Relaxed structures from a DFT study of Sn on Ga's site at the Ga core of the 90° Shockley partial in GaAs (F-43m)

They can include metastable forms and reference structures, such as a clean host or a free molecule. Learned potentials proposed many of the starting structures, and made any amorphous part.

The defect in the dipole's cell (As288Ga287Sn, charge +1), relaxed in r2SCAN:
576
Lattice="19.6274 -19.6999 0.0151 21.968 19.6999 -0.0305 0 0 16.0337" pbc="T T T"
Ga 22.717 -15.996 0.009
As 15.68 -13.531 0.01
As 22.62 -13.539 0.006
Ga 18.001 -12.71 0.011
As 10.981 -10.253 0.021
As 17.969 -10.25 0.007
Ga 20.288 -9.434 0.006
As 20.324 -6.975 0.006
As 27.199 -6.988 -0.001
Ga 22.64 -6.152 0.002
Ga 29.501 -6.197 0.018
Ga 8.595 -6.122 0.016
As 8.499 -3.666 0.015
As 22.764 -3.692 0.001
As 29.561 -3.741 0.012
Ga 3.809 -2.867 0.013
Ga 18.193 -2.874 0
Ga 25.083 -2.862 -0.007
As 18.54 -0.427 0
Ga 1.102 0.416 0.02
As 35.445 2.827 0.003
As 21.149 2.871 -0.004
Ga 23.48 3.71 -0.006
Ga 37.757 3.712 -0.013
Ga 16.697 3.764 -0.006
As 30.603 6.106 0.03
As 16.717 6.194 -0.001
As 23.586 6.164 -0.003
Ga 19.019 6.997 -0.003
Ga 25.916 6.978 0.002
Ga 32.94 6.959 -0.001
As 19.027 9.442 0.002
As 25.949 9.438 -0.002
Ga 14.432 10.213 0.021
Ga 21.326 10.268 -0.007
Ga 28.275 10.26 0.01
As 21.282 12.722 -0.01
As 28.246 12.724 -0.007
Ga 16.689 13.468 -0.01
Ga 23.585 13.545 -0.013
As 23.472 15.999 -0.023
Ga 18.849 16.8 -0.021
As 3.444 -0.416 0.077
Ga 7.899 0.39 0.053
Ga 30.589 3.621 0.085
As 14.404 12.649 0.068
Ga 31.871 -3.014 0.215
Ga 13.891 0.567 0.257
As 32.429 -0.625 0.725
Ga 11.642 0.556 1.289
As 34.722 -0.615 1.742
As 12.239 -3.576 1.849
Ga 12.178 -6.06 1.942
As 28.791 -0.474 1.948
Ga 24.331 0.428 1.932
As 10.832 2.857 1.895
Ga 8.689 7.02 1.944
As 16.981 -16.816 2.011
Ga 19.285 -15.984 2.015
As 19.169 -13.533 2.011
As 26.038 -13.505 1.988
Ga 14.472 -12.745 2.015
Ga 21.474 -12.714 2.009
As 14.467 -10.263 2.008
As 21.438 -10.259 2.007
As 28.301 -10.253 1.988
Ga 30.607 -9.5 2.001
Ga 9.818 -9.391 2.029
Ga 16.802 -9.436 2.014
Ga 23.738 -9.432 2.006
As 30.604 -7.075 2.008
As 16.841 -6.968 2.018
As 23.768 -6.98 2.005
As 9.828 -6.9 2.015
Ga 19.178 -6.155 2.012
Ga 26.071 -6.173 2.001
As 5.023 -3.67 2.025
As 19.307 -3.694 2.017
As 26.166 -3.716 1.998
Ga 35.105 -3.034 2.008
Ga 21.644 -2.859 2.002
Ga 28.469 -2.93 2.013
Ga 14.684 -2.831 1.977
As 21.976 -0.41 1.985
Ga 17.511 0.402 2.032
Ga 39.27 0.432 1.971
As 4.232 2.871 1.998
As 17.73 2.863 2.006
As 24.641 2.874 1.987
Ga 34.156 3.575 2.008
Ga 20.036 3.703 2.004
Ga 27.014 3.673 1.997
Ga 6.482 3.756 1.958
Sn 13.212 3.818 1.976
As 27.091 6.141 2
As 34.102 6.075 1.995
As 20.134 6.157 2.003
As 13.269 6.39 2
Ga 29.439 6.945 2.041
Ga 15.625 7.015 2.012
Ga 22.444 6.991 2.002
As 15.589 9.442 2.026
As 22.475 9.448 2.001
As 29.464 9.432 2.014
Ga 17.884 10.254 2.008
Ga 24.79 10.274 2.001
As 17.835 12.696 2.007
As 24.762 12.733 1.995
Ga 20.121 13.529 1.996
Ga 27.08 13.569 2
As 20.005 15.98 1.983
Ga 22.285 16.818 1.98
As 21.956 19.273 1.984
Ga 32.889 -6.299 2.115
Ga 7.344 -2.796 2.062
As 15.22 -0.416 2.057
Ga 4.642 0.422 2.064
As 31.709 2.773 2.138
As 32.853 -3.87 2.24
As 7.027 -0.341 2.2
Ga 31.035 0.399 2.454
As 11.747 -0.377 3.631
Ga 11.183 -2.773 3.912
As 38.074 -0.429 3.913
Ga 27.647 0.408 3.903
Ga 35.691 0.417 3.879
As 9.834 6.243 3.942
As 20.437 -16.824 4.017
Ga 22.726 -15.994 4.021
As 15.676 -13.543 4.014
As 22.615 -13.544 4.014
Ga 17.999 -12.719 4.014
Ga 24.903 -12.719 4.009
As 10.982 -10.263 4.026
As 17.972 -10.26 4.012
As 24.862 -10.274 4.008
Ga 27.154 -9.475 3.999
Ga 13.305 -9.391 4.004
Ga 20.289 -9.441 4.011
As 20.328 -6.984 4.01
As 27.156 -7.042 4.005
As 13.324 -6.902 3.982
Ga 29.464 -6.33 4.012
Ga 22.639 -6.154 4.007
Ga 15.681 -6.117 4.02
Ga 8.673 -6.007 4.026
As 29.459 -3.916 4.001
As 36.236 -3.766 4.032
As 22.761 -3.698 4.003
As 15.78 -3.649 4.031
As 8.695 -3.498 4.03
Ga 3.784 -2.878 4.018
Ga 18.163 -2.855 4.018
Ga 25.074 -2.874 3.998
As 3.44 -0.423 4.017
As 25.349 -0.421 3.973
Ga 1.123 0.421 3.994
Ga 20.879 0.421 4.022
As 28.151 2.83 4.025
As 21.163 2.872 4.005
As 35.416 2.858 3.996
As 7.552 2.994 3.995
Ga 16.639 3.698 4.014
Ga 23.495 3.706 3.996
Ga 37.754 3.7 3.977
Ga 9.82 3.819 3.97
As 16.69 6.148 4.021
As 23.6 6.167 4.001
Ga 32.942 6.945 4.008
Ga 12.109 7.049 4.049
Ga 18.996 6.97 4.008
Ga 25.931 6.991 4.002
As 19.016 9.419 4.008
As 12.124 9.468 4.016
As 25.972 9.459 4.001
Ga 14.441 10.203 4.044
Ga 21.315 10.255 4.006
Ga 28.303 10.301 4.009
As 21.273 12.709 4
As 28.306 12.785 3.999
Ga 16.69 13.486 4.02
Ga 23.575 13.534 3.996
As 23.455 15.987 3.986
Ga 18.851 16.82 3.98
As 18.529 -0.41 4.077
Ga 14.053 0.318 4.053
As 14.357 2.807 4.071
Ga 30.572 3.613 4.133
As 30.598 6.099 4.073
As 14.422 12.629 4.08
Ga 31.668 -3.042 4.244
Ga 8.061 0.605 4.287
As 31.154 -0.638 4.771
Ga 10.299 0.589 5.327
As 28.851 -0.621 5.762
As 34.776 -0.479 5.927
Ga 39.248 0.42 5.927
As 10.937 2.914 5.913
As 16.958 -16.825 6.015
Ga 19.27 -15.996 6.02
As 19.159 -13.541 6.021
As 26.038 -13.503 6.027
Ga 14.509 -12.702 6.018
Ga 21.466 -12.723 6.02
As 21.43 -10.267 6.018
As 28.304 -10.255 6.003
As 14.485 -10.235 6.005
Ga 30.601 -9.47 6.04
Ga 9.819 -9.395 6.03
Ga 16.817 -9.426 6.014
Ga 23.729 -9.442 6.011
As 16.855 -6.967 6.01
As 23.754 -6.993 6.013
As 30.6 -7.045 6.041
As 9.828 -6.904 6.028
Ga 19.188 -6.154 6.013
Ga 26.057 -6.202 6.012
Ga 12.175 -6.06 6.007
As 26.126 -3.756 6.011
As 4.998 -3.7 6.014
As 19.318 -3.698 6.009
As 12.227 -3.571 6.005
Ga 28.424 -3.025 5.986
Ga 21.653 -2.864 6.009
Ga 35.078 -2.942 6.018
Ga 7.304 -2.815 6.014
As 21.991 -0.417 6.018
Ga 24.309 0.44 5.998
As 4.224 2.875 6.015
As 17.717 2.86 6.026
As 24.625 2.884 6.009
Ga 13.215 3.724 6.017
Ga 20.033 3.691 6.01
Ga 26.98 3.701 6.002
Ga 34.235 3.691 6.038
Ga 6.483 3.758 6.028
As 20.13 6.15 6.012
As 13.262 6.168 6
As 27.08 6.161 6.014
As 34.155 6.153 6.011
Ga 8.697 7.008 5.973
Ga 15.561 6.969 6.027
Ga 22.442 6.98 6.005
Ga 29.423 6.974 6.049
As 15.577 9.406 6.041
As 22.472 9.437 6.007
As 29.458 9.45 6.022
Ga 17.873 10.226 6.014
Ga 24.788 10.259 6.005
As 17.84 12.67 6.011
As 24.752 12.717 5.999
Ga 20.119 13.531 6.002
Ga 27.068 13.546 5.997
As 20.005 15.988 5.989
Ga 22.288 16.826 5.989
As 21.973 19.285 5.964
Ga 32.898 -6.287 6.095
Ga 14.641 -2.801 6.061
As 6.746 -0.404 6.093
Ga 4.465 0.413 6.054
Ga 17.334 0.412 6.074
As 32.866 -3.855 6.173
As 14.941 -0.349 6.21
As 31.909 2.825 6.152
Ga 32.551 0.444 6.46
As 10.195 -0.393 7.635
Ga 10.813 -2.782 7.912
As 25.509 -0.42 7.939
Ga 27.901 0.42 7.897
Ga 35.929 0.392 7.882
Ga 9.863 3.771 7.932
As 20.426 -16.826 8.027
Ga 22.715 -15.996 8.028
As 15.68 -13.531 8.026
As 22.619 -13.539 8.024
Ga 18.001 -12.71 8.027
Ga 24.899 -12.677 8.019
As 10.981 -10.252 8.038
As 17.969 -10.251 8.024
As 24.875 -10.235 8.017
Ga 13.315 -9.419 8.014
Ga 20.288 -9.434 8.022
Ga 27.177 -9.434 8.008
As 20.324 -6.975 8.022
As 27.199 -6.987 8.017
As 13.355 -6.946 7.99
Ga 22.64 -6.152 8.019
Ga 29.501 -6.195 8.038
Ga 8.596 -6.119 8.033
Ga 15.705 -6.148 8.018
As 36.227 -3.794 8.005
As 8.502 -3.662 8.033
As 15.835 -3.692 8.015
As 22.764 -3.692 8.017
As 29.56 -3.739 8.03
Ga 3.809 -2.867 8.03
Ga 18.193 -2.872 8.018
Ga 25.083 -2.862 8.01
As 18.54 -0.427 8.02
As 38.224 -0.436 7.965
Ga 1.102 0.415 8.037
Ga 20.861 0.422 8.002
As 35.445 2.827 8.02
As 7.624 2.876 7.999
As 21.152 2.871 8.017
As 28.188 2.859 7.983
As 14.369 2.993 8.022
Ga 23.482 3.711 8.012
Ga 37.756 3.712 8.004
Ga 16.649 3.756 8.021
As 30.603 6.106 8.047
As 9.838 6.204 7.963
As 16.716 6.189 8.026
As 23.587 6.165 8.015
Ga 12.132 6.986 8
Ga 19.011 6.996 8.017
Ga 25.916 6.979 8.019
Ga 32.94 6.959 8.016
As 12.132 9.415 8.005
As 19.026 9.44 8.02
As 25.949 9.439 8.015
Ga 14.428 10.209 8.046
Ga 21.324 10.268 8.011
Ga 28.275 10.262 8.027
As 21.282 12.721 8.007
As 28.247 12.725 8.01
Ga 16.688 13.466 8.008
Ga 23.585 13.544 8.004
As 23.472 15.999 7.994
Ga 18.849 16.8 7.996
As 3.443 -0.417 8.093
Ga 7.904 0.395 8.073
Ga 30.589 3.622 8.102
As 14.403 12.646 8.086
Ga 31.871 -3.014 8.233
Ga 13.885 0.61 8.29
As 32.429 -0.625 8.742
Ga 11.639 0.603 9.317
As 34.722 -0.616 9.758
As 12.241 -3.572 9.866
Ga 24.331 0.428 9.949
As 10.969 2.927 9.911
As 16.98 -16.816 10.028
Ga 19.283 -15.985 10.031
As 19.168 -13.533 10.028
As 26.041 -13.507 10.005
Ga 14.472 -12.745 10.032
Ga 21.473 -12.714 10.026
As 14.467 -10.263 10.025
As 21.438 -10.259 10.023
As 28.303 -10.257 10.005
Ga 30.61 -9.504 10.018
Ga 9.819 -9.39 10.046
Ga 16.802 -9.437 10.031
Ga 23.737 -9.431 10.023
As 30.604 -7.078 10.025
As 16.842 -6.969 10.035
As 23.767 -6.98 10.022
As 9.829 -6.898 10.032
Ga 19.178 -6.155 10.029
Ga 26.071 -6.172 10.018
Ga 12.179 -6.055 9.959
As 5.023 -3.671 10.042
As 19.308 -3.694 10.034
As 26.165 -3.716 10.015
Ga 35.105 -3.034 10.025
Ga 21.644 -2.858 10.019
Ga 28.468 -2.928 10.03
Ga 14.683 -2.817 9.995
As 28.791 -0.472 9.966
As 21.976 -0.41 10.002
Ga 17.503 0.41 10.048
Ga 39.27 0.432 9.987
As 4.232 2.87 10.015
As 17.724 2.868 10.022
As 24.644 2.874 10.004
Ga 34.156 3.575 10.025
Ga 20.027 3.701 10.021
Ga 27.015 3.673 10.014
Ga 6.484 3.753 9.976
Ga 13.208 3.821 9.986
As 27.092 6.141 10.017
As 34.102 6.075 10.011
As 13.272 6.239 10.018
As 20.133 6.156 10.02
Ga 8.696 7.013 9.962
Ga 15.576 6.989 10.027
Ga 22.441 6.991 10.019
As 15.582 9.422 10.043
As 22.474 9.447 10.018
As 29.464 9.432 10.031
Ga 17.873 10.244 10.025
Ga 24.79 10.273 10.018
As 17.832 12.689 10.024
As 24.761 12.733 10.012
Ga 20.117 13.525 10.013
Ga 27.08 13.569 10.017
As 20.004 15.977 10
Ga 22.284 16.816 9.997
As 21.955 19.272 10.001
Ga 32.889 -6.3 10.132
Ga 7.343 -2.796 10.079
As 15.214 -0.405 10.075
Ga 4.642 0.422 10.08
Ga 29.439 6.946 10.058
As 7.026 -0.342 10.216
As 31.709 2.773 10.155
As 32.853 -3.87 10.257
Ga 31.035 0.399 10.471
As 11.754 -0.368 11.644
Ga 11.187 -2.759 11.926
As 38.074 -0.43 11.93
Ga 27.647 0.408 11.92
Ga 35.691 0.416 11.896
Ga 9.848 3.801 11.933
As 20.435 -16.825 12.033
Ga 22.724 -15.994 12.035
As 15.676 -13.543 12.031
As 22.615 -13.544 12.03
Ga 17.999 -12.719 12.031
Ga 24.903 -12.72 12.022
As 10.982 -10.262 12.042
As 17.972 -10.261 12.03
As 24.862 -10.274 12.024
Ga 27.155 -9.476 12.013
Ga 13.306 -9.391 12.021
Ga 20.289 -9.441 12.028
As 20.328 -6.984 12.027
As 27.156 -7.043 12.022
As 13.325 -6.902 11.998
Ga 29.463 -6.329 12.025
Ga 22.639 -6.153 12.024
Ga 15.682 -6.117 12.036
Ga 8.673 -6.004 12.043
As 29.458 -3.915 12.017
As 36.236 -3.767 12.048
As 22.761 -3.698 12.02
As 15.781 -3.65 12.043
As 8.699 -3.496 12.045
Ga 3.783 -2.879 12.034
Ga 18.162 -2.853 12.034
Ga 25.074 -2.874 12.015
As 3.44 -0.424 12.033
As 25.349 -0.421 11.991
Ga 1.123 0.421 12.011
Ga 20.878 0.421 12.039
As 28.152 2.831 12.042
As 14.293 2.862 11.96
As 21.164 2.872 12.017
As 35.415 2.858 12.013
As 7.568 2.995 12.004
Ga 16.587 3.687 12.016
Ga 23.495 3.706 12.012
Ga 37.753 3.7 11.995
As 16.686 6.14 12.026
As 9.843 6.231 11.956
As 23.6 6.167 12.017
Ga 32.942 6.945 12.025
Ga 12.129 7.023 12.011
Ga 18.987 6.965 12.022
Ga 25.931 6.991 12.018
As 12.127 9.448 12.025
As 19.013 9.416 12.023
As 25.972 9.459 12.017
Ga 21.312 10.253 12.021
Ga 28.303 10.302 12.026
As 21.272 12.707 12.016
As 28.307 12.785 12.015
Ga 16.689 13.484 12.035
Ga 23.574 13.533 12.013
As 23.454 15.986 12.003
Ga 18.851 16.819 11.996
As 18.528 -0.409 12.09
Ga 14.05 0.386 12.057
Ga 30.572 3.613 12.15
As 30.598 6.099 12.09
Ga 14.437 10.199 12.052
As 14.422 12.626 12.095
Ga 31.668 -3.042 12.26
Ga 8.059 0.605 12.3
As 31.154 -0.638 12.788
Ga 10.299 0.587 13.331
As 28.851 -0.621 13.779
As 34.776 -0.479 13.944
Ga 39.248 0.42 13.944
As 10.934 2.914 13.915
Ga 13.209 3.727 13.937
As 16.958 -16.825 14.033
Ga 19.27 -15.996 14.036
As 19.159 -13.541 14.038
As 26.037 -13.503 14.04
Ga 14.509 -12.703 14.035
Ga 21.466 -12.723 14.036
As 21.43 -10.267 14.035
As 28.304 -10.258 14.017
As 14.485 -10.236 14.022
Ga 30.601 -9.47 14.036
Ga 9.819 -9.395 14.046
Ga 16.817 -9.427 14.031
Ga 23.729 -9.443 14.026
As 16.855 -6.967 14.026
As 23.754 -6.993 14.03
As 9.828 -6.904 14.044
Ga 19.188 -6.154 14.03
Ga 26.057 -6.202 14.027
Ga 12.175 -6.061 14.022
As 26.126 -3.756 14.028
As 4.998 -3.701 14.03
As 19.318 -3.698 14.025
As 12.227 -3.573 14.017
Ga 28.424 -3.025 14.003
Ga 21.653 -2.864 14.026
Ga 35.078 -2.942 14.034
Ga 7.304 -2.817 14.027
As 21.991 -0.417 14.035
Ga 24.309 0.44 14.015
As 4.223 2.874 14.027
As 17.714 2.86 14.018
As 24.624 2.884 14.025
Ga 20.031 3.691 14.017
Ga 26.98 3.701 14.019
Ga 6.482 3.757 14.026
As 20.129 6.149 14.024
As 13.261 6.17 13.999
As 27.08 6.161 14.03
As 34.155 6.153 14.028
Ga 8.698 7.005 13.971
Ga 15.56 6.968 14.025
Ga 22.442 6.98 14.02
As 22.472 9.436 14.023
As 29.458 9.45 14.039
Ga 17.873 10.225 14.027
Ga 24.787 10.259 14.021
As 17.84 12.669 14.027
As 24.752 12.717 14.015
Ga 20.118 13.531 14.018
Ga 27.067 13.545 14.013
As 20.005 15.988 14.005
Ga 22.287 16.826 14.006
As 21.973 19.285 13.981
As 30.6 -7.045 14.053
Ga 32.897 -6.287 14.108
Ga 14.64 -2.801 14.068
As 6.744 -0.406 14.106
Ga 4.463 0.412 14.07
Ga 17.335 0.413 14.086
Ga 34.235 3.691 14.055
Ga 29.423 6.974 14.066
As 15.576 9.406 14.053
As 32.866 -3.855 14.189
As 14.939 -0.35 14.201
As 31.909 2.825 14.169
Ga 32.551 0.444 14.477
As 10.188 -0.405 15.639
Ga 10.811 -2.794 15.924
Ga 27.901 0.42 15.914
Ga 35.929 0.392 15.899
As 14.425 2.937 15.912
Ga 9.837 3.779 15.904
As 20.428 -16.826 16.043
Ga 24.899 -12.677 16.031
As 24.875 -10.235 16.033
Ga 13.315 -9.419 16.03
Ga 27.176 -9.434 16.02
As 13.355 -6.947 16.005
Ga 15.704 -6.148 16.033
As 36.227 -3.792 16.021
As 15.834 -3.691 16.026
As 25.509 -0.42 15.956
As 38.225 -0.436 15.982
Ga 20.861 0.422 16.018
As 7.608 2.874 16.008
As 28.188 2.858 16
As 9.829 6.208 15.978
Ga 12.11 7.013 15.964
As 12.128 9.434 16.014
